First-principles data

According to r²SCAN, hexagonal ScAg$_2$Sn (P6$_3$/mmc, #194) has an energy of formation of -0.25 eV/atom.
At the PBEsol+DMFT at 600 K with a fixed double counting level, rhombohedral Ni$_2$Pd$_3$ (R-3m, #166) (double counting: fixed, bands: pbesol, kelvin: 600) shows a magnetic ions' share of the states at the poorer edge of the gap by DMFT, taken as 0 if there is no gap or a wide band sets it of 0.00 %.